{"formula": "CH2CN* + O* -> CHCN* + OH* on Ni (111)", "xc": "harmonic transition-state theory on RPBE//rev-vdW-DF2", "base-10 logarithm of the per-site forward rate constant in s⁻¹ at 200 °C and unit coverages": -0.8, "base-10 logarithm of the per-site forward rate constant in s⁻¹ at 300 °C and unit coverages": 1.5, "base-10 logarithm of the per-site forward rate constant in s⁻¹ at 400 °C and unit coverages": 3.2, "log₁₀(k_−1/s⁻¹), reverse step, per site with θ = 1 for each reacting adsorbate, T = 300 °C": 5.0}
{"formula": "step with initial state cyclo[C(C(C)(CH3))CHCHC(C)CHCH]* and final state cyclo[C(C(C)(CH3))CHCC(C)CHCH]* + H* on Ru (10-11)", "xc": "harmonic transition-state theory on optB88-vdW//rev-vdW-DF2", "remark": "the same calculation in rev-vdW-DF2 missed its lab check on barriers", "log10 of the rate constant of the forward reaction in s⁻¹ at 200 °C": 6.1, "log10 of the rate constant of the forward reaction in s⁻¹ at 300 °C": 7.3, "log10 of the rate constant of the forward reaction in s⁻¹ at 400 °C": 8.2, "log₁₀(k_−1/s⁻¹), reverse step, per site with θ = 1 for each reacting adsorbate, T = 300 °C": 7.7}
{"formula": "reaction TiN* → Ti* + N* on N/Ti-terminated TiN(100)", "xc": "harmonic transition-state theory on r2SCAN+rVV10//rev-vdW-DF2", "remark": "the same calculation in rev-vdW-DF2 missed its lab check on barriers", "log10 of the rate constant of the forward reaction in s⁻¹ at 200 °C": -21.4, "log10 of the rate constant of the forward reaction in s⁻¹ at 300 °C": -15.5, "log10 of the rate constant of the forward reaction in s⁻¹ at 400 °C": -11.3, "log₁₀(k_−1/s⁻¹), reverse step, per site with θ = 1 for each reacting adsorbate, T = 300 °C": 12.8}
{"formula": "*CFO → *CO + *F over Mo(110)", "xc": "harmonic transition-state theory on rev-vdW-DF2", "remark": "this method missed its lab check on barriers", "log10 of the rate constant of the forward reaction in s⁻¹ at 200 °C": 11.0, "log10 of the rate constant of the forward reaction in s⁻¹ at 300 °C": 11.3, "log10 of the rate constant of the forward reaction in s⁻¹ at 400 °C": 11.5, "log₁₀(k_−1/s⁻¹), reverse step, per site with θ = 1 for each reacting adsorbate, T = 300 °C": -1.1}
{"formula": "the reaction CCHCHCCHC* → CHCCHCHC* + C* on Si-terminated C49-TiSi2(021) (axes a < c < b)", "xc": "harmonic transition-state theory on optB88-vdW//rev-vdW-DF2", "remark": "the same calculation in rev-vdW-DF2 missed its lab check on barriers", "log10 of the rate constant of the forward reaction in s⁻¹ at 200 °C": -3.9, "log10 of the rate constant of the forward reaction in s⁻¹ at 300 °C": -0.9, "log10 of the rate constant of the forward reaction in s⁻¹ at 400 °C": 1.2, "log₁₀(k_−1/s⁻¹), reverse step, per site with θ = 1 for each reacting adsorbate, T = 300 °C": -2.6}
{"formula": "the reaction PtCl2(CO)2* + SiI3* → PtCl(CO)2* + SiClI3* on Si-terminated PtSi(011) (axes b < a < c)", "xc": "harmonic transition-state theory on optB88-vdW//rev-vdW-DF2", "remark": "the same calculation in rev-vdW-DF2 missed its lab check on barriers; a pose with a barely broken bond is lower; the path may rise further; only an estimate, as no saddle converged", "base-10 logarithm of the per-site forward rate constant in s⁻¹ at 200 °C and unit coverages": 9.9, "base-10 logarithm of the per-site forward rate constant in s⁻¹ at 300 °C and unit coverages": 10.5, "base-10 logarithm of the per-site forward rate constant in s⁻¹ at 400 °C and unit coverages": 10.9}
{"formula": "*CH3C(O)CHCCHC → *CH2C(O)CHCCHC + *H over Ir(111)", "xc": "harmonic transition-state theory on optB88-vdW//rev-vdW-DF2", "remark": "the same calculation in rev-vdW-DF2 missed its lab check on barriers", "log10 of the rate constant of the forward reaction in s⁻¹ at 200 °C": 4.1, "log10 of the rate constant of the forward reaction in s⁻¹ at 300 °C": 5.5, "log10 of the rate constant of the forward reaction in s⁻¹ at 400 °C": 6.5, "log₁₀(k_−1/s⁻¹), reverse step, per site with θ = 1 for each reacting adsorbate, T = 300 °C": 4.7}
{"formula": "the reaction cyclo[C(CCH2)CHCHCHCH]* → cyclo[C(CCH2)CCHCHCH]* + H* on Ru/Si-terminated CsCl-type RuSi(110)", "xc": "harmonic transition-state theory on RPBE//rev-vdW-DF2", "remark": "the barrier may be too low, as DFT didn't follow the whole path", "log10 of the rate constant of the forward reaction in s⁻¹ at 200 °C": 6.6, "log10 of the rate constant of the forward reaction in s⁻¹ at 300 °C": 7.9, "log10 of the rate constant of the forward reaction in s⁻¹ at 400 °C": 8.8, "log₁₀(k_−1/s⁻¹), reverse step, per site with θ = 1 for each reacting adsorbate, T = 300 °C": 4.9, "log10 of the probability of reaction per surface impingement from the gas at 300 °C": -7.1}
{"formula": "WOI4* → WOI3* + I* on the Si-terminated tetragonal WSi2(112) surface", "xc": "harmonic transition-state theory on r2SCAN+rVV10//rev-vdW-DF2", "remark": "the same calculation in rev-vdW-DF2 missed its lab check on barriers; the surface itself rearranges", "log10 of the rate constant of the forward reaction in s⁻¹ at 200 °C": 10.6, "log10 of the rate constant of the forward reaction in s⁻¹ at 300 °C": 11.0, "log10 of the rate constant of the forward reaction in s⁻¹ at 400 °C": 11.2, "log₁₀(k_−1/s⁻¹), reverse step, per site with θ = 1 for each reacting adsorbate, T = 300 °C": 0.8, "log10 of the probability of reaction per surface impingement from the gas at 300 °C": 0.0}
{"formula": "the reaction Ir(EtCp)(cod)* → Ir(EtCp)* + cod* on Si-terminated IrSi(011) (axes b < a < c)", "case": "cod: 1,5-cyclooctadiene", "xc": "harmonic transition-state theory on optB88-vdW//rev-vdW-DF2", "remark": "the same calculation in rev-vdW-DF2 missed its lab check on barriers; the path may rise further; the barrier may be far too high, as the path may not begin at the reactant's lowest pose; only an estimate, as no saddle converged", "log10 of the rate constant of the forward reaction in s⁻¹ at 200 °C": 4.0, "log10 of the rate constant of the forward reaction in s⁻¹ at 300 °C": 5.4, "log10 of the rate constant of the forward reaction in s⁻¹ at 400 °C": 6.4, "log₁₀(k_−1/s⁻¹), reverse step, per site with θ = 1 for each reacting adsorbate, T = 300 °C": -9.1, "log10 of the probability of reaction per surface impingement from the gas at 300 °C": -0.7}
{"formula": "conversion of (acac)Al(CH3CH(CH2)CH3)2* to (acac)Al(CH3CH(CH2)CH3)* plus CH3CH(CH2)CH3* on IrAl(110) terminated by both Al and Ir atoms", "case": "acac: acetylacetonate", "xc": "harmonic transition-state theory on optB88-vdW//rev-vdW-DF2", "remark": "the same calculation in rev-vdW-DF2 missed its lab check on barriers; DFT didn't follow the whole path", "log10 of the rate constant of the forward reaction in s⁻¹ at 200 °C": 6.4, "log10 of the rate constant of the forward reaction in s⁻¹ at 300 °C": 7.3, "log10 of the rate constant of the forward reaction in s⁻¹ at 400 °C": 8.0, "log₁₀(k_−1/s⁻¹), reverse step, per site with θ = 1 for each reacting adsorbate, T = 300 °C": -0.9, "log10 of the probability of reaction per surface impingement from the gas at 300 °C": 0.0}
{"formula": "step in which adsorbed NbI5 and adsorbed SiH3 react to give adsorbed NbI4 and adsorbed SiH3I on Si-terminated NbSi2(10-12)", "xc": "harmonic transition-state theory on r2SCAN+rVV10//rev-vdW-DF2", "remark": "the same calculation in rev-vdW-DF2 missed its lab check on barriers; only an estimate, as no saddle converged", "base-10 logarithm of the per-site forward rate constant in s⁻¹ at 200 °C and unit coverages": 3.9, "base-10 logarithm of the per-site forward rate constant in s⁻¹ at 300 °C and unit coverages": 5.4, "base-10 logarithm of the per-site forward rate constant in s⁻¹ at 400 °C and unit coverages": 6.5}